DFT results

When ThPt3Hg (space group I4/mmm, no. 139) (no spin) is calculated with r2SCAN+rVV10, the E_form is -0.8 eV atom⁻¹. When ZrCu4Al8 (space group I4/mmm, no. 139) is calculated with BEEF-vdW, the magnetization M is 0.0 μB per atom. When the LaCoGe3(100) surface (space group I4mm, no. 107) is calculated with RPBE, the E_ad of N using RPBE is -0.05 eV. When IF5 (space group Cm) is calculated with vdW-DF-cx, the magnetization M is 0.0 μB per atom. When the anion-first CdS-on-GaAs heterostructure containing Ga–Te pairs at a strain of +2.5% is calculated with PBEsol, the absolute value of the barrier strain is 0.386 %. We ran r2SCAN, with faces that a learned potential relaxed and DFT didn't on HfCd2B (space group P-3m1, no. 164) and found that its 5 nm particle formation energy from slabs optimized with a machine learning potential rather than DFT is -0.229 eV atom⁻¹. When CsScInF7 (space group Pmma, no. 51) is calculated with evGW0 from r2SCAN, the lowest direct quasiparticle bandgap at the evGW₀ level is 9.08 eV. We ran r2SCAN+D4 on the YI3(01-15) surface (space group R-3, no. 148) and found that its γ_surf is 0.2 J m-2. We ran r2SCAN+rVV10 on BeGa2Br4 (space group P21, no. 4) and found that its electron density-of-states effective mass is 1.11 m0, its electron effective mass in the lightest direction is 0.54 m0, its largest principal value of the conduction-band effective mass tensor is 1.15 m0, its energy of the next band above the CBM at the same k-point, relative to the CBM is 0.36 eV, its density of states effective mass of holes m_dh is 2.14 m0 and its effective hole mass m_h* along the direction of smallest mass is 1.03 m0. We ran r²SCAN on NiCuAl3 (space group P3m1) and found that its density is 4.82 g/cc, its decomposition energy ΔE_d (compound minus competing phases) is -10 meV atom⁻¹, its atomisation energy per atom is 4.32 eV atom⁻¹ and its DOS(E_F) is 0.19 per eV per atom. When KCaPO4 (space group P3m1, no. 156) is calculated with r2SCAN+U, scaled to measurement, the E_em(Mn²⁺) from r²SCAN+U is 2.13 eV. When Li–O in AlN is calculated with VASP (PBE+U), the E_t − E_v is 1.341 eV, the log₁₀ C_p is -6.40 cm³/s, the deep-level transient spectroscopy (DLTS) peak temperature is 578 K and the radiative electron capture coefficient is 0.198 10⁻¹³ cm³/s. When Li2ThTe3 (space group R-3) is calculated with HSE06, the theoretical direct band gap is 2.18 eV. When K3Cu3Nb2Se8 (space group C2/c, no. 15) is calculated with r2SCAN+rVV10, the E_form is -1.0 eV atom⁻¹. When PtBe2 (space group Fd-3m, no. 227) is calculated with PBE, the density is 11.47 g/cc, the decomposition energy ΔE_d (compound minus competing phases) is 140 meV atom⁻¹, the atomisation energy per atom is 4.79 eV atom⁻¹ and the DOS(E_F) is 0.49 per eV per atom. We ran PBE segregation energy in McLean's isotherm on aluminum–calcium alloy (Ca content: 0.3%, grain size: 50 nm, boundary type: Σ5(310)) and found that its grain-interior solute concentration is 0.044 at%. We ran PBE on the CaRuSi(001) surface (space group P4/nmm, no. 129) and found that its work function is 2.4 eV. We ran r²SCAN on the (211) surface of TaON (space group P213) (remark: perhaps lowered by a distortion) and found that its γ_surf is 1.2 J m-2. When fluorite-type CuAl2 is calculated with r²SCAN, the magnetization M is 0.0 μB per atom. We ran r2SCAN+rVV10 on PbZrSi2O8 (space group P2/c, no. 13) and found that its V/N is 11 Å³/atom. We ran r²SCAN on LaPd2Al3 (space group P6/mmm, no. 191) and found that its density is 6.44 g/cc, its decomposition energy ΔE_d (compound minus competing phases) is -41 meV atom⁻¹, its atomisation energy per atom is 4.70 eV atom⁻¹ and its DOS(E_F) is 0.42 per eV per atom. When V9Pt (space group R-3m, no. 166) is calculated with PBE, the magnetization M is 0.0 μB per atom. We ran PBE on the SrPt2(10-12) surface (space group P6/mmm, no. 191) and found that its γ_surf is 1.1 J m-2. When the neutral Al vacancy (VAl) in LiAlSe2 (space group Pna21, no. 33) (Al-rich) is calculated with r²SCAN, the defect formation enthalpy ΔH_f is 5.5 eV.